Calculations on a two-dimensional structure of ordered W0.5Mo0.5Se2 (+3% biaxial strain in its plane) with LDA yield an average in-plane stress (tensile positive) of 4.066 N/m.
Calculations on a two-dimensional structure of C (-1% biaxial strain in its plane) with PBEsol yield an average in-plane stress (tensile positive) of -4.484 N/m.